First-principles data

Task: estimate the PBEsol on HSE06 geometries result for the Co interstitial in gallium nitride (charge +1, spin 1, about C3v symmetry, nucleus: Ga with 4 N at 1.94 to 1.97 Å, 3.98 Å from the atom with the most spin, mean of 3 alike) (remark: the isotropic part lacks core polarization).
Answer: gallium-69 contact hyperfine constant 18.3 MHz and b(⁶⁹Ga) (axial hf term, A∥ = a + 2b) 1.64 MHz

Task: estimate the DD-PBE0 on HSE06 geometries result for a native O interstitial next to a native O interstitial in β-gallium oxide (#12) (charge -1, spin 1/2, about Ci symmetry, nucleus: Ga with 6 O at 1.92 to 2.08 Å, 4.4 Å from the atom with the most spin, mean of 2 alike) (remark: this charge is never the stable one; the isotropic part lacks core polarization).
Answer: gallium-69 contact hyperfine constant 5.47 MHz and b(⁶⁹Ga) (axial hf term, A∥ = a + 2b) 0.96 MHz

Q: What does PBEsol on HSE06 geometries give for a N dopant on an O site next to a Li dopant on a Zn site in IGZO (#10) (Ga and Zn ordered in rows, charge -1, spin 1/2, on the O site with 2 Ga and 2 Zn at a mean 2.03 Å, about Cs symmetry, nucleus: Ga with 4 O at 1.88 to 2.09 Å and 1 N at 1.90 Å, 1.9 Å from the atom with the most spin, mean of 2 alike) (remark: the isotropic part lacks core polarization)?
A: The gallium-69 contact hyperfine constant is -123 MHz and the b(⁶⁹Ga) (axial hf term, A∥ = a + 2b) is 1.21 MHz.